{"formula": "zinc-blende GaP", "case": "vacancy–sulfur complex (V_Ga–S_P), charge-state-specific ground-state geometry", "xc": "HSE06", "remark": "it may have changed its form; not checked against measurements", "ΔE_f at -2% biaxial strain in the (001) plane, lowest-energy defect orientation, q = -1, E_F = E_VBM [meV]": -328}